Simulation summary

## orthorhombic VGaO4 (#63)
DFT-PBEsol results
theoretical band gap: 3.07 eV

## Cr6AlGe (Pm-3), on the lattice of Mo6AlGe
DFT-HSE06 results
theoretical band gap: 0.00 eV

## trigonal ordered In0.125Ga0.875Se0.75S0.25 (#156), +2% strain applied along the [11-20] axis
HSE06+D3(BJ) results
theoretical band gap: 1.57 eV

## rhombohedral Ga5N3As2 (#160)
r²SCAN+SOC results
theoretical band gap: 0.00 eV

## orthorhombic CrB, [100], [010] shear strain component = +1.2%
DFT-HSE06 results
theoretical band gap: 0.00 eV
lab value: unstrained CrB (orthorhombic, Bf type, Cmcm): band gap = 0 eV (metallic, no gap)

## monoclinic MgB2SeS3 (#8)
DD-r²SCANH results
theoretical band gap: 3.36 eV

## rhombohedral BSF (#160), keeping the BSeF lattice
DFT (LDA) results
theoretical band gap: 3.72 eV

## TaRh2Al3 (P4mm), on the lattice of TaAg2Al3
DFT-r2SCAN results
theoretical band gap: 0.00 eV

## 1T-Sc2CCl2 (#164)
DFT (LDA) results
theoretical band gap: 0.71 eV

## tetragonal NiRb2Br5 (#107), keeping the Cs2NiBr5 lattice
DFT-PBEsol results
theoretical band gap: 0.26 eV

## tetragonal In2ScYN4 (#99), +2% (001) biaxial strain
HISS results
theoretical band gap: 2.03 eV

## Hg2SnGeAs2P2 (C2)
r²SCAN+rVV10 results
theoretical band gap: 0.00 eV